Calculated properties

V₃MnN (Pm3̄m) / r2SCAN / maximum local moment m_max 3.55 μB / saturation magnetic polarisation Js 0.07 T / Fermi-level spin polarization magnitude 41 % / E(lowest non-FM order) − E(FM) 5 meV per magnetic atom
KSCN (potassium thiocyanate) (Cm) / r2SCAN / net magnetization 0.00 μ_B/atom
Mn₂CrF₆ (P2₁/c) / r2SCAN+U / computed minimum direct energy gap 2.07 eV
CdCl2-type cadmium bromide / r2SCAN+D4 / average volume per atom 29.3 A^3/atom
MgCrF6 (R-3) / r2SCAN+U / computed minimum direct energy gap 1.22 eV
FeCrO4 (I-4), start: HSE06 / G0W0 from HSE06 / G0W0 quasiparticle band gap with an HSE06 starting point 2.02 eV / minimum spin-conserving direct band gap (HSE06+G0W0) 2.02 eV / spin splitting of the conduction band edge (HSE06+G0W0) 1.33 eV / exchange splitting of the valence band maximum from G0W0 on top of HSE06 1.94 eV
KCo₂F₆ (Cm) / r2SCAN+U / mass density 3.26 g/cc / decomposition energy ΔEd (compound minus competing phases) 40 meV/atom
Li4Ca3F10 (Immm) / r2SCAN / net magnetization 0.00 μ_B/atom
Al₄CO₄ (aluminum tetraoxycarbide) (Cc) / r2SCAN / bulk modulus 139 GPa
Ga2SO2(SO4)2F2 (P1) / r2SCAN+rVV10 / bulk modulus 35 GPa
KCuHfTe₃ (Cmcm) / r2SCAN+rVV10 / computed E_gap 0.00 eV
Lu₃AlO₆ (P2₁/c) / PBE / average volume per atom 11.8 A^3/atom